HSE run on monoclinic TlBeCl3 (C2/m), (110) slab, 13.6 Å thick finished: calculated band gap = 5.48 eV
r²SCAN+SOC run on tetragonal MoNb2Zr (P4/mmm), (110) slab, 9.1 Å thick finished: work function φ = 4.28 eV
HSE run on Ti2NbIn (Cmcm), (001) surface, 4.7 Å film finished: calculated band gap = 0.00 eV
HSE12s run on cubic Cu4Pt3Pd (Im-3m) finished: calculated band gap = 0.00 eV
r²SCAN run on Y4AsSe3 (I4/mmm) finished: cell parameter a = 5.767 Å, lattice parameter c = 11.59 Å
DFT-LDA run on monoclinic Sc6BSe5 (C2/m), phosphorus incorporated on the selenium sublattice (site 3 of 3), 1 of 15 replaced finished: DOS within ~0.4 eV of EF = 0.415 states/eV per atom
MACE-MPA-0 (machine-learned potential) run on triclinic MgP4 (P-1), arsenic incorporated on the phosphorus sublattice (4-fold site), 1 of 24 replaced finished: substitution energy = 0.25 eV
HSE run on orthorhombic ZnLiRbS2 (F222) finished: average volume per atom = 21.9 Å3/atom
r²SCAN run on monoclinic V2CdCaO7 (C2) finished: Hill-averaged shear modulus GH = 30.23 GPa, E_Hill = 81.22 GPa, alloy formation enthalpy from the C2/m parent compounds Ca2V2O7 and Cd2V2O7 = 2.050 meV/atom, νH = 0.343, polycrystalline longitudinal sound velocity = 5.738 km/s, polycrystalline transverse sound velocity = 2.803 km/s
PET-OMat-S (machine-learned potential) run on orthorhombic Mo2NbTaS8 (Pmm2), neutral tantalum-on-molybdenum antisite (site 2 of 2), 24 atoms per supercell, pure elements as reference (remark: doubtful: it includes the strain energy of another functional's geometry) finished: E_f = -0.83 eV
r²SCAN+SOC run on monoclinic MoWTa2N4 (P2/m), bismuth incorporated on the tantalum sublattice (site 2 of 2), 1 of 8 replaced (remark: doubtful: it includes the strain energy of another functional's geometry) finished: substitution energy = 7.54 eV
r²SCAN run on ZrRh6Ga (P4/mmm) finished: calculated band gap = 0.00 eV
r²SCAN run on monoclinic Bi2AgSe3Cl (P21/m), (010) slab, 4.1 Å thick (remark: doubtful: it includes the strain energy of another functional's geometry) finished: surface energy per unit area = 0.24 J/m²
HSE06+D3(BJ) run on ZrSn3S5Se3 (P3m1) finished: calculated widest band gap in the vicinity of the Fermi level = 1.367 eV, calculated highest occupied to lowest unoccupied eigenvalue gap = 1.367 eV
HSE run on trigonal CrLi2O2F (P-3m1), mercury incorporated on the lithium sublattice, 1 of 8 replaced (remark: not the ground state) finished: calculated highest occupied to lowest unoccupied eigenvalue gap = 1.156 eV, net magnetic moment of the simulation cell (spin only) = 13 μB, maximum spin magnetic moment on a single atom = 2.642 μB
r²SCAN run on monoclinic Sc2Te3 (C2/m), (010) slab, 6.1 Å thick finished: calculated band gap = 0.93 eV
r²SCAN run on LaCo2Pt3 (Cmmm) finished: DOS within ~0.4 eV of EF = 0.570 states/eV per atom, spin polarization near the Fermi level = -48.47 %, Hill-averaged shear modulus GH = 60.36 GPa, E_Hill = 161.0 GPa, maximum spin magnetic moment on a single atom = 2.080 μB, νH = 0.334
GGA-PBEsol run on Heusler InAu2Zr (Fm-3m), neutral zirconium-on-indium antisite, 32-atom supercell finished: DOS within ~0.4 eV of EF = 0.439 states/eV per atom
r²SCAN run on orthorhombic Sn3Cu4Au (Pmm2), silver incorporated on the gold sublattice, 1 of 4 replaced finished: DOS within ~0.4 eV of EF = 0.386 states/eV per atom
vdW-DF-C09 run on orthorhombic InMoO4 (Cmmm), (010) slab, 10.2 Å thick finished: maximum spin magnetic moment on a single atom = 0.878 μB
HSE run on Ca5LaAg4Ga2 (P4/mmm), middle pair finished: DOS within ~0.4 eV of EF = 0.566 states/eV per atom
GGA-PBEsol run on rhombohedral CuGdO2 (R-3m) (remark: without LO-TO splitting) finished: maximum zone-center phonon frequency (no LO-TO splitting) = 666 1/cm
GAM run on BaAgSb (I41md), (100) surface, 4.7 Å film finished: calculated band gap = 0.46 eV
DFT-LDA run on tetragonal RhCoBaGe2 (I-4m2), (100) slab, 8.1 Å thick finished: work function φ = 3.74 eV